First-principles data

NaLiLaYTe4 (P2/m) | DFT (LDA) | E_mix (ref. Li2LaYTe4 and Na2LaYTe4, both P2/m) -1.972 meV/atom